Computed values

| Compound | Space group | Case | Functional | Remark | Result |
|---|---|---|---|---|---|
| oxygen-vacancy–hydrogen complex near the interface of an amorphous HfO₂ film on amorphous SiO₂ | - | depth in a-HfO₂ = 2.0 Å, relative to interface 1 | HISS | one site in one model; the defect moves or rebonds away from this site; a lower structure may be missing; not checked against measurements | passivation energy with respect to molecular H₂ for EF at midgap of amorphous HfO₂ (exothermic < 0) 0.16 eV |
| 4H-SiC | P63mc | Be on Si's site next to Ti on Si's site, 4H polytype, charge 0, spin 1, on the hexagonal site of Si and the quasi-cubic site of Si, about Cs symmetry, nucleus: Si with 4 C at 1.87 to 1.90 Å, 1.87 Å from the atom with the most spin, mean of 2 alike | PBEsol on HSE06 geometries | rough, as it's sensitive to the k-mesh; the isotropic part lacks core polarization | isotropic hyperfine constant a(²⁹Si) 7.33 MHz; axial component b of the ²⁹Si hyperfine tensor (A∥ = a + 2b) -1.27 MHz |
| H-terminated Ge(111) (one H per surface Ge atom) | - | etch step H(g) → H (on the site's neighbour Ge), with the surface's Ge-Ge parted (the first reaction of H• near the Ge-Ge back bond of (*Ge)3GeH), 1.25 nm² slab model | rev-vdW-DF2//r2SCAN+rVV10 | not checked against measurements | E_rxn (product minus isolated reactants) -0.90 eV |
| addition OsO₄(g) + BCl₃(g) → OsO₃(BCl₂O)Cl(g) | - | - | ωB97M-V on a saddle from the learned potential OrbMol-v2 | not checked against measurements; DFT didn't confirm this saddle | transition-state energy without ZPE or thermal corrections vs. the free reactants (singlet route, step 2 of 2) 51.1 kJ/mol |
| ferroelectric LiTaO₃ | - | phosphorus atom occupying a tantalum lattice site (P_Ta) | hybrid DFT (HSE06) | the carriers may be the host's own; a charge may not be stable | maximum stable charge state 4 e |
| bimolecular gas-phase insertion step GeH₂ + InCl₃ → In(GeH₂Cl)Cl₂ | - | - | ωB97X-D3(BJ) | - | length of the reacting In–Cl bond in the first reactant 2.28 Å; first-reactant Mayer bond order for the In–Cl bond that undergoes reaction 1.06; Hirshfeld partial charge on the In atom of the first reactant 0.67 e |
| amorphous In-Zn oxide (In:Zn = 1:1) | - | O atom (bonded to 1 In and 3 Zn; 3.37 Å from the defect) at an O vacancy with one H 4.1 Å away (charge -1; as H on metal; the missing O was bonded to 2 In and 2 Zn; the metals nearest to the vacant site are Zn at 1.6 Å, In at 1.8 Å, In at 2.5 Å, In at 3.1 Å and Zn at 3.3 Å) | DFT (r2SCAN) | such values missed their lab check; a learned potential made the glass; metals trap two of the electrons, and in HSE06 such forms are almost never as stable as charge +1 | C_Q(¹⁷O) 3.19 MHz; asymmetry parameter of the nuclear quadrupole interaction 0.87 |
| bare (0001) surface of hexagonal La₂O₃ | - | reaction LaCl3(CO)* + 3 H* (on O) → La vacancy holding 3 H + LaCl3(CO)(g) at a top La atom (originally bonded to 6 O), A = 1.20 nm² per surface cell | RPBE//r2SCAN+rVV10 | not checked against measurements; a state may be metastable | energy to desorb the etch product 1.99 eV |
| bare GaAs (110) substrate | - | Mo atom (bonded to 6 F, and to As of the surface) of intact adsorbed MoF6, adsorbate coverage of 0.74 per nm² | r2SCAN ΔSCF on r2SCAN+rVV10 geometries | its lab check passed, but had no case like this; its calibration, in a metal, may not carry over; less sure, as electrons probably drifted into a level that the hole pulls down; functionals disagree widely; less sure for a transition metal in a compound | binding energy Eb of the molybdenum 3d5/2 level with respect to the vacuum level of the surface without adsorbates (calibrated to one measured line) 237.63 eV |
| the reaction SiCl4* → SiCl3* + Cl* on Si-terminated tetragonal MoSi2(112) precovered with 14.5 F per nm² | - | 1.24 nm² cell | RPBE//rev-vdW-DF2 | the surface itself rearranges; the layer has a lower arrangement that the search missed; the saddle has no imaginary mode on a rigid slab; may include a further rebuilding of the surface; the saddle is mainly another motion than the bond's breaking; the reactant is unbound in this method, so this means little | ETS − EIS, with the adsorbed reactant as initial state 3.96 eV |
| β-Si₃N₄(0001) with 6.0 OH and 6.0 NH per nm², after adsorbing 0.7 HF per nm² | - | A = 1.50 nm² per surface cell | rev-vdW-DF2//r2SCAN+rVV10 | the starting surface has a lower form | vacuum potential energy step change from the unmodified surface, relative to the deep-slab potential -0.65 eV |
| a-Zr₂Al₂O₇ | - | reaction Zr-O + H2 → Zr-H + H-O of one molecule with one Zr-O bond, typical-bond average, N = 3 | rev-vdW-DF2 on r2SCAN+rVV10 geometries | barely checked against measurements; a learned potential made the glass; probably about 0.2 eV too low, to judge by coupled cluster on molecules; the search is unsure in glasses with a metal; at some sites the attacked bond doesn't fully break; at some sites a higher saddle may lie on the way | ΔE‡ (relative to the separated gas molecule and glass) 2.44 eV |
| single Al adatom on monolayer MoSe₂ | - | - | DFT (PBEsol) | the same calculation in r2SCAN+rVV10 missed its lab check on metal adatoms | adsorption energy referenced to the isolated gas-phase atom (negative if bound) -1.547 eV |
| rutile SnO₂ | - | technetium atom occupying a tin lattice site (Tc_Sn), charge 0, spin 3/2, about D2h symmetry, nucleus: O with 3 Sn at 2.06 Å, 4.26 Å from the atom with the most spin, mean of 8 alike | hybrid DFT (HSE06) | - | smallest-magnitude principal value of the ¹⁷O hyperfine tensor -0.32 MHz; oxygen-17 hyperfine interaction tensor eigenvalue with the middle absolute value -0.38 MHz; principal component of A(¹⁷O) with the largest absolute value -0.96 MHz; core-polarisation term of the isotropic ¹⁷O HFCC 0.07 MHz |
| bare Nb(110) | - | ordered monolayer of the amine C4H11N (R-NH2 → RNH2*, R = butyl), 5.21 molecules per nm², 2 per cell | optB88-vdW on rev-vdW-DF2 geometries | not checked against measurements; noisy by about 0.05 eV | Φ_bare 4.72 eV |
| process that consumes W(CO)₆(g) and 3 O₂(g) and evolves 6 CO₂(g) per atom of solid tungsten deposited | - | - | CCSD(T) with measured sublimation enthalpies | - | change in enthalpy on reaction, ΔH, at 298 K -14.54 eV |